{"compound": "RuCl₄ on C₂H₅-precovered Ru(0001) (4.9 C₂H₅/nm²)", "system": "supercell area of 1.02 nm²", "method": "rev-vdW-DF2", "remark": "the layer rearranges into a higher form than its reference, and a lower one may exist; the layer has a lower arrangement that the search missed; the search may have missed a lower arrangement of the layer", "nearest-neighbour distance from adsorbate Ru to surface Ru [angstrom]": 2.39, "shortest adsorbate-to-substrate Cl–Ru bond distance [angstrom]": 2.36, "max. Ru-Cl bond length (adsorbate) [angstrom]": 2.38}